Simulation summary

crystal; space group; functional; result
ThSnSe; P4/nmm, No. 129; DFT-PBEsol; "electrical resistivity due to phonon scattering at 300 K along the least resistive direction 8.21 μΩ-cm; ratio of the resistivity along the least conductive direction to that along the most conductive 14.52; electron-phonon resistivity at 77 K in the Ziman approximation 2.10 μΩ-cm; temperature coefficient of the phonon-limited resistivity at 300 K 0.35 % per K; electron mean free time in the Drude model at 300 K 20.9 fs; PBEsol plasma energy 4.44 eV"
CaMg2Au4; I4/mmm, No. 139; DFT-PBEsol; "electrical resistivity due to phonon scattering at 300 K along the least resistive direction 9.19 μΩ-cm; ratio of the resistivity along the least conductive direction to that along the most conductive 1.34; electron-phonon resistivity at 77 K in the Ziman approximation 2.04 μΩ-cm; temperature coefficient of the phonon-limited resistivity at 300 K 0.35 % per K; electron mean free time in the Drude model at 300 K 16.1 fs; PBEsol plasma energy 5.50 eV"
LuPd3; Pm-3m, No. 221; DFT-PBEsol; "electrical resistivity due to phonon scattering at 300 K along the least resistive direction 10.29 μΩ-cm; ratio of the resistivity along the least conductive direction to that along the most conductive 1.00; electron-phonon resistivity at 77 K in the Ziman approximation 1.88 μΩ-cm; temperature coefficient of the phonon-limited resistivity at 300 K 0.35 % per K; electron mean free time in the Drude model at 300 K 19.9 fs; PBEsol plasma energy 4.88 eV"
Ni3Cd2S2; R-3m, No. 166; DFT-PBEsol; "electrical resistivity due to phonon scattering at 300 K along the least resistive direction 12.39 μΩ-cm; ratio of the resistivity along the least conductive direction to that along the most conductive 2.95; electron-phonon resistivity at 77 K in the Ziman approximation 2.58 μΩ-cm; temperature coefficient of the phonon-limited resistivity at 300 K 0.37 % per K; electron mean free time in the Drude model at 300 K 22.0 fs; PBEsol plasma energy 3.74 eV"
KLaGe4; P-3m1, No. 164; DFT-PBEsol; "electrical resistivity due to phonon scattering at 300 K along the least resistive direction 43.95 μΩ-cm; ratio of the resistivity along the least conductive direction to that along the most conductive 4.35; electron-phonon resistivity at 77 K in the Ziman approximation 9.98 μΩ-cm; temperature coefficient of the phonon-limited resistivity at 300 K 0.36 % per K; electron mean free time in the Drude model at 300 K 35.2 fs; PBEsol plasma energy 1.53 eV"
TaTc; Pm-3m, No. 221; DFT-PBEsol; "electrical resistivity due to phonon scattering at 300 K along the least resistive direction 3.69 μΩ-cm; ratio of the resistivity along the least conductive direction to that along the most conductive 1.00; electron-phonon resistivity at 77 K in the Ziman approximation 0.45 μΩ-cm; temperature coefficient of the phonon-limited resistivity at 300 K 0.38 % per K; electron mean free time in the Drude model at 300 K 41.7 fs; PBEsol plasma energy 5.64 eV"
La2PI2; P-3m1, No. 164; DFT-PBEsol; "electrical resistivity due to phonon scattering at 300 K along the least resistive direction 28.08 μΩ-cm; ratio of the resistivity along the least conductive direction to that along the most conductive 43.13; line resistivity at 8 nm linewidth and 300 K (square cross-section) 46.3 μΩ-cm"
LaNi2Al3; Cmcm, No. 63; DFT (r2SCAN); "electrical resistivity due to phonon scattering at 300 K along the least resistive direction 16.94 μΩ-cm; ratio of the resistivity along the least conductive direction to that along the most conductive 1.83; phonon-limited resistivity at 77 K from the Ziman formula (r2SCAN) 3.39 μΩ-cm; phonon-limited temperature coefficient of resistivity α (r2SCAN, 300 K) 0.373 % per K; Drude mean free time of electrons at 300 K from the r2SCAN functional 18.9 fs; intraband plasma energy at the r2SCAN level 3.35 eV"
PtCu; P-6m2, No. 187; DFT-PBEsol; "electrical resistivity due to phonon scattering at 300 K along the least resistive direction 3.59 μΩ-cm; ratio of the resistivity along the least conductive direction to that along the most conductive 1.93; electron-phonon resistivity at 77 K in the Ziman approximation 0.72 μΩ-cm; temperature coefficient of the phonon-limited resistivity at 300 K 0.36 % per K; electron mean free time in the Drude model at 300 K 23.5 fs; PBEsol plasma energy 6.98 eV"
Pt2InSb; P-6m2, No. 187; DFT-PBEsol; "electrical resistivity due to phonon scattering at 300 K along the least resistive direction 7.75 μΩ-cm; ratio of the resistivity along the least conductive direction to that along the most conductive 3.08; electron-phonon resistivity at 77 K in the Ziman approximation 2.07 μΩ-cm; temperature coefficient of the phonon-limited resistivity at 300 K 0.34 % per K; electron mean free time in the Drude model at 300 K 11.5 fs; PBEsol plasma energy 6.52 eV"
L10 PdZn; P4/mmm; DFT (r2SCAN); "electrical resistivity due to phonon scattering at 300 K along the least resistive direction 2.70 μΩ-cm; ratio of the resistivity along the least conductive direction to that along the most conductive 1.85; phonon-limited resistivity at 77 K from the Ziman formula (r2SCAN) 0.71 μΩ-cm; phonon-limited temperature coefficient of resistivity α (r2SCAN, 300 K) 0.352 % per K; Drude mean free time of electrons at 300 K from the r2SCAN functional 22.8 fs; intraband plasma energy at the r2SCAN level 7.43 eV"
ScPd5H4; Cmmm, No. 65; DFT-PBEsol; "electrical resistivity due to phonon scattering at 300 K along the least resistive direction 29.44 μΩ-cm; ratio of the resistivity along the least conductive direction to that along the most conductive 1.84; electron-phonon resistivity at 77 K in the Ziman approximation 3.66 μΩ-cm; temperature coefficient of the phonon-limited resistivity at 300 K 0.514 % per K; electron mean free time in the Drude model at 300 K 10.7 fs; PBEsol plasma energy 3.31 eV"
LiSr2NiN2; Pmmm; DFT-PBEsol; "electrical resistivity due to phonon scattering at 300 K along the least resistive direction 1.55 μΩ-cm; ratio of the resistivity along the least conductive direction to that along the most conductive 83.42; electron-phonon resistivity at 77 K in the Ziman approximation 0.42 μΩ-cm; temperature coefficient of the phonon-limited resistivity at 300 K 0.46 % per K; electron mean free time in the Drude model at 300 K 119.3 fs; PBEsol plasma energy 3.01 eV"
YZnAl; P-3m1, No. 164; DFT-PBEsol; "electrical resistivity due to phonon scattering at 300 K along the least resistive direction 33.34 μΩ-cm; ratio of the resistivity along the least conductive direction to that along the most conductive 3.04; electron-phonon resistivity at 77 K in the Ziman approximation 7.41 μΩ-cm; temperature coefficient of the phonon-limited resistivity at 300 K 0.36 % per K; electron mean free time in the Drude model at 300 K 11.6 fs; PBEsol plasma energy 3.13 eV"
SrCuGe3; I4mm, No. 107; DFT-PBEsol; "electrical resistivity due to phonon scattering at 300 K along the least resistive direction 11.42 μΩ-cm; ratio of the resistivity along the least conductive direction to that along the most conductive 6.91; electron-phonon resistivity at 77 K in the Ziman approximation 2.85 μΩ-cm; temperature coefficient of the phonon-limited resistivity at 300 K 0.35 % per K; electron mean free time in the Drude model at 300 K 11.0 fs; PBEsol plasma energy 5.27 eV"
MoBeB; P-6m2, No. 187; DFT-PBEsol; "electrical resistivity due to phonon scattering at 300 K along the least resistive direction 6.47 μΩ-cm; ratio of the resistivity along the least conductive direction to that along the most conductive 1.52; electron-phonon resistivity at 77 K in the Ziman approximation 0.69 μΩ-cm; temperature coefficient of the phonon-limited resistivity at 300 K 0.434 % per K; electron mean free time in the Drude model at 300 K 16.7 fs; PBEsol plasma energy 5.92 eV"